First-principles data

With r2SCAN, we obtain for BaPbZr2O6 in Pmm2 a mean electron mass of 0.68 m_e.
Calculations on SnSi3CGe3 in No. 8 with PET-MAD-S 1.6 (machine-learned potential) yield a lowest optical phonon at the zone centre (negative if imaginary) of 67.88 cm⁻¹.
With GFN1-xTB (tight binding), we obtain for GeSi2 in Imm2 a volume of 23 Å³/atom.
Calculations on Cs2NaBiI6 in No. 123 (67% unlike-species pairs, P4/mmm ordering) with r2SCAN yield an energy relative to the Fm-3m order of 27.63 meV/atom.
Calculations on a sheet of Ga4TeSeS2 with PBEsol yield a hole mass (harmonic mean over directions) of 0.198 m_e.
Calculations on Sn5Si3 in No. 156 ((0001) plane strained biaxially by -0.75%) with GFN1-xTB (tight binding) yield an energy relative to the unstrained cell of 0.821 meV/atom and a mean in-plane stress, positive in tension of -0.579 GPa.
Calculations on PdPtGeSi in No. 6 (-1.2% uniaxial strain parallel to [001]) with PBE yield a density of states within about 0.4 eV of the Fermi level of 0.273 states/eV per atom, an energy relative to the unstrained cell of 1.104 meV/atom and a uniaxial stress, positive in tension of -1.882 GPa.
Calculations on WMo3 in P2/m (+2.4% uniaxial strain along [001]) with r2SCAN yield a longest distance from W to its first shell of neighbours of 2.787 Å and a mean transverse strain of -0.686 %.